First-principles data

K2ZrSb2Se6 (C2/m); r2SCAN+rVV10; bulk modulus 33 GPa
Zr7ScN8 (P-6m2); r2SCAN+rVV10; bulk modulus 256 GPa
BN (Imm2); r2SCAN; bulk modulus 168 GPa; vs experimental value: BN (zincblende, F-43m): bulk modulus 382 GPa (angle-dispersive XRD)
Ir7OsSc8 (Pm-3m); r2SCAN; bulk modulus 181 GPa
MoTiSb3 (P-4c2); r2SCAN; bulk modulus 112 GPa
Hf2Ac2O5S2 (I4/mmm); r2SCAN; bulk modulus 123 GPa
Al10Fe21Ta9 (P4/m); r2SCAN; bulk modulus 235 GPa
WVSe2S2 (P-6m2); r2SCAN+rVV10; bulk modulus 52 GPa
C15 LaMg2 (Fd-3m); PBEsol; bulk modulus 38 GPa
FeSi-type RuGe; r2SCAN; bulk modulus 187 GPa
MgTe9 (C2); r2SCAN+rVV10; bulk modulus 28 GPa
Mg2CoB6 (Pmma); PBEsol; bulk modulus 189 GPa
Rb3CuO2 (P21/c); r2SCAN+U; bulk modulus 29 GPa
Be2Co2B (P-3m1); PBEsol; bulk modulus 186 GPa
In4CuK3Se8 (P2_1); r2SCAN+rVV10; bulk modulus 23 GPa
Zn2Hf (P6_3/mmc); PBEsol; bulk modulus 125 GPa
Mo3VO11F (P1); r2SCAN+U; bulk modulus 37 GPa
PtAuTe4 (C2/m); r2SCAN+rVV10; bulk modulus 61 GPa
PbGe3O8 (Cmmm); r2SCAN; bulk modulus 216 GPa
MgFeV2O7 (Cc); r2SCAN+U; bulk modulus 61 GPa
Na2KPO4 (P-42_1c); r2SCAN; bulk modulus 39 GPa
ordered K0.75Na0.25TaO3 (Im-3m); r2SCAN; bulk modulus 210 GPa
Pt4Li3Ge (R-3m); r2SCAN; bulk modulus 144 GPa
MgPb3S4 (Pm-3m); r2SCAN+rVV10; bulk modulus 63 GPa